DFT results

At the MS0 level, cubic NbFeF6 (Fm-3m, #225) (AFM stacking of FM (311) layers) shows a magnetization M of 0.00 μB/atom. According to GGA-PBEsol, Fe4IrGa5 (P4/mmm) has a magnetization M of 0.24 μB/atom. According to r²SCAN+SOC, rhombohedral MoLa2MgO6 (R-3, #148) has a magnetization M of 0.20 μB/atom. At the GGA-PBEsol level, Mn2FeCo4Ni5 (Pmm2) (+3% biaxial strain in the (001) plane) shows a magnetization M of 1.32 μB/atom.